{"formula": "bimolecular gas-phase exchange AlF3 + TiCl4 → AlClF2 + TiCl3F", "xc": "collision-limit rate theory on PBE0-D3(BJ)//ωB97X-D3(BJ)", "remark": "not checked against measurements; no saddle was found, and the real rate may be far lower", "log10 of the upper-bound bimolecular rate constant in cm³/(molecule·s) at 100 °C (high-pressure limit)": -9.6, "log10 of the upper-bound bimolecular rate constant in cm³/(molecule·s) at 200 °C (high-pressure limit)": -9.5, "log10 of the upper-bound bimolecular rate constant in cm³/(molecule·s) at 300 °C (high-pressure limit)": -9.5, "log10 of the upper-bound bimolecular rate constant in cm³/(molecule·s) at 400 °C (high-pressure limit)": -9.4}
{"formula": "gas-phase dissociative ionization e⁻ + AlMe2(SH) → AlMe2⁺ + SH + 2 e⁻", "xc": "ωB97M-V//ωB97X-D3(BJ)", "remark": "not checked against measurements", "thermochemical reaction threshold ΔE(0 K) [eV]": 10.28}
{"formula": "isolated neutral Be–Rh diatomic system", "case": "lowest electronic state found, the interaction energy over the bare nuclei's repulsion", "xc": "scalar-relativistic r²SCAN", "remark": "not checked against measurements", "screening function χ at an internuclear separation of 1.5 Å": -0.000349, "screening function χ at an internuclear separation of 1.6 Å": -0.00106}
{"formula": "initially bare NiAl(110), after adsorbing 13.0 S per nm²", "case": "0.92 nm² cell", "xc": "r²SCAN+rVV10", "remark": "a rebuilt layer, which a real surface needn't reach; from a provisional projection", "mean S-Ni ICOHP (added S bonded to 2 Al and 3 Ni, with at least one of those over 0.6 Å above it) [eV]": -1.85, "mean S-Ni bond order ICOBI (added S bonded to 2 Al and 3 Ni, with at least one of those over 0.6 Å above it)": 0.24, "mean S-Al ICOHP (added S bonded to 2 Al and 3 Ni, with at least one of those over 0.6 Å above it) [eV]": -3.81, "mean S-Al bond order ICOBI (added S bonded to 2 Al and 3 Ni, with at least one of those over 0.6 Å above it)": 0.50}
{"formula": "amorphous TiO2 with 4.1 OH per nm²", "case": "reaction [C4H10O3P]H* + HfCl4 → [C4H10O3P]HfCl3* + HCl at a full inhibitor layer of butylphosphonic acid (bound by BuPO3H2 + OH* → PC4H10O3* + H2O; 3.4 per nm²), less one molecule per cell,, 1.46 nm² cell", "xc": "r²SCAN+rVV10", "remark": "not checked against measurements; one patch of a glass that a learned potential made; the reference layer relaxed to a lower form; the separated products may be too high", "ΔE_r for non-interacting reactants going to non-interacting products [eV]": -0.84}
{"formula": "the reaction Si2H6* + Cl* → SiH3SiH2* + HCl* on Ni/Si-terminated NiSi(111)", "xc": "rev-vdW-DF2", "length of the breaking Si-H bond in the transition state [Å]": 2.02, "H-Cl bond length in the transition state (forming bond) [Å]": 1.67, "ν_imag of the transition state (magnitude, slab frozen) [cm⁻¹]": 845, "q_Bader(ads) at the TS [e]": -0.31, "change in forward activation energy on including zero-point energy [eV]": -0.10}
{"formula": "isolated neutral V–I diatomic system", "case": "lowest electronic state found", "xc": "scalar-relativistic r²SCAN", "energy of the highest occupied orbital at an internuclear distance of 1.3 Å [eV]": -4.35, "energy of the highest occupied orbital at an internuclear distance of 1.4 Å [eV]": -4.15, "energy of the highest occupied orbital at an internuclear distance of 1.5 Å [eV]": -3.83, "energy of the highest occupied orbital at an internuclear distance of 1.6 Å [eV]": -3.62, "energy of the highest occupied orbital at an internuclear distance of 1.8 Å [eV]": -3.61, "energy of the highest occupied orbital at an internuclear distance of 2 Å [eV]": -3.83}
{"formula": "the second intermediate in the aqueous cleavage of the Si-Si bond of SiH2(OH)-Si(OH)3 (a cluster model of silicon) by F⁻", "case": "3 further explicit waters, etchant at 1 mol/L, associative path; at this point: with the bond broken and a new group on the center", "xc": "B3LYP-D4/C-PCM", "interatomic distance r(Si-Si) for the bond to the departing group [Å]": 4.255, "d(Si–F) of the new bond [Å]": 1.638, "bond angle between the newly attached and departing groups [degrees]": 100}